{"compound": "BaZrSiO₅(130) slab", "space_group": "No. 15", "system": "outermost layer 2 O, subsurface O, from the bulk band edges", "method": "hybrid DFT (HSE06)", "electron affinity (EA) [eV]": 1.55}
{"compound": "ZrVF₆(100) slab", "space_group": "No. 225", "system": "outermost layer half a plane of F, subsurface ZrVF₄, 2 F and ZrVF₄, from the bulk band edges", "method": "r2SCAN+U", "electron affinity (EA) [eV]": 2.88}
{"compound": "alpha-Sr₂Cu(BO₃)₂(101̄) slab", "system": "outermost layer O (out of BO), subsurface Sr, B (out of BO) and O, from the bulk band edges", "method": "DFT (r2SCAN)", "electron affinity (EA) [eV]": 3.00}
{"compound": "Sr2MoO4", "space_group": "Pbca", "system": "(010) surface, ending in O over Sr, from the bulk band edges", "method": "hybrid DFT (HSE06)", "electron affinity (EA) [eV]": 0.97}
{"compound": "La₂WO₆(010) slab", "space_group": "No. 31", "system": "outermost layer O, subsurface 2 O, from the bulk band edges", "method": "DFT (r2SCAN)", "electron affinity (EA) [eV]": 3.23}
{"compound": "CaSn(AsO₄)₂(112̄) slab", "space_group": "No. 12", "system": "outermost layer O, subsurface O, from the bulk band edges", "method": "DFT (r2SCAN)", "electron affinity (EA) [eV]": 4.69}
{"compound": "BaGe(AsO4)2", "space_group": "C2/m", "system": "(11-2) surface, ending in O over O, O, O and BaGeAs2, from the bulk band edges", "method": "hybrid DFT (HSE06)", "electron affinity (EA) [eV]": 3.95}
{"compound": "MgCdTe2", "space_group": "P3m1", "system": "(10-10) surface, ending in CdTe over MgTe, from the bulk band edges", "method": "hybrid DFT (HSE06)", "electron affinity (EA) [eV]": 3.86}